DFT results

r2SCAN+rVV10 gives BCl3 adsorbed on GaN(0001), with H on three in four of the top Ga atoms (coverage 0.95 per nm², intact) (remark: the slab has an unscreened polarization field; a bond of the surface opens) a shortest adsorbate–surface Cl–Ga distance of 2.39 Å, a shortest adsorbate–surface B–H distance of 1.25 Å and a largest change in boron-chlorine bond length on adsorption of 0.169 Å.